First-principles data

| Compound | Symmetry | Theory | Result |
|---|---|---|---|
| Au7Cu | Fm-3m | PET-OMat-S (machine-learned potential) | shear modulus (Hill average) 10.71 GPa; Young's modulus (Hill average) 31.27 GPa; elastic constant C11 137.4 GPa; elastic constant C12 127.2 GPa; elastic constant C44 17.56 GPa; Poisson's ratio (Hill average) 0.460 |
| Au6InSn | P-6m2 | MACE-MPA-0 (machine-learned potential) | shear modulus (Hill average) 9.37 GPa; Young's modulus (Hill average) 27.21 GPa; elastic constant C11 127.8 GPa; elastic constant C12 101.1 GPa; elastic constant C13 89.56 GPa; elastic constant C33 88.63 GPa |